Simulation summary

Formula & Case & Functional & Remark & Anisotropic hyperfine parameter b for ¹⁰⁵Pd (A∥ = a + 2b) [MHz] \\
\hline
4H-SiC & substitutional palladium impurity at the silicon site, 4H polytype, charge -2, spin 1, on the hexagonal site of Si, about C3v symmetry, nucleus: Pd with 4 C at 2.09 to 2.14 Å, part of the defect and with the most spin & r2SCAN on HSE06 geometries & transition-metal guests' couplings missed their lab check; the ground state is unsure; the orbital term is left out, and may be large & 14.9 \\